Simulation summary

- ZrHfSSe3 [P3m1], +1.5% biaxial strain in the (0001) plane, other dimensions held: PBE+D3(BJ) mean distance to the closest neighbouring atom 2.645 Å, smallest first-neighbour distance of hafnium 2.676 Å, distance from Hf to its farthest first-shell neighbor 2.676 Å